{"compound": "MgSiO3", "space_group": "Fddd", "method": "r2SCAN", "magnetization M [μ_B/atom]": 0.0}
{"compound": "Ag4WO5", "space_group": "C2/m", "method": "HSE06", "average volume per atom [Å³/atom]": 16}
{"compound": "YV5Co3", "space_group": "Pmmm", "method": "r2SCAN", "largest local moment [μ_B]": 1.70, "μ_0M_s [T]": 0.09, "spin polarization ratio at the Fermi energy (absolute value) [%]": 2, "energy gain of the FM state over the most stable alternative spin configuration [meV per magnetic atom]": -30}
{"compound": "SrN2", "space_group": "I4/mmm", "method": "r2SCAN", "remark": "not an altermagnet", "transport spin polarization for the optimal current direction [%]": 0.00, "maximum altermagnetic spin splitting [eV]": 0.00, "mean altermagnetic band splitting [eV]": 0.000}
{"compound": "VBO4", "space_group": "C222_1", "system": "(011)-oriented surface", "method": "r2SCAN", "E_surf [J m-2]": 0.3}
{"compound": "SrZr2O5", "space_group": "Cmme", "method": "r2SCAN", "calculated E_gap [eV]": 2.3}
{"compound": "ordered Hf0.5Zr1.5C", "space_group": "P6_3/mmc", "method": "r2SCAN", "formation energy [eV/atom]": -0.7}
{"compound": "Ta3Cr", "space_group": "Pm-3n", "method": "r2SCAN", "magnetization M [μ_B/atom]": 0.0}